Computed values

Ga1 In1 O6 Sc2 [R3] by r²SCAN -> energy of formation -2.9 eV/atom